Computed values

r²SCAN+U gives Ca4Ni4MoO3(PO4)(P2O7)3 (space group P1, no. 1) a volume of 12 Å³ per atom.